DFT results

compound  system  theory  remark  result
guanajuatite (Bi2Se3)  bromine-for-selenium substitution, multiplicity 4, Wyckoff letter c, fractional position 0.22, 0.25, 0.3  HSE  further charges may be stable  transition level above valence band (+1/0) 1.53 eV; transition level below conduction band (+1/0) 0.00 eV
4H-SiC  complex of antisite carbon on the silicon sublattice and the oxygen interstitial  HSE  C_Si–O_i can rearrange into a lower defect; at or just beyond a band edge in HSE06  transition level above valence band (0/-2) 3.21 eV; transition level below conduction band (0/-2) -0.07 eV